Task: estimate the DFT (PBEsol) result for Hg4SSe2Te (P3m1, No. 156).
Answer: lowest optical phonon at the zone centre (negative if imaginary) 16.23 cm⁻¹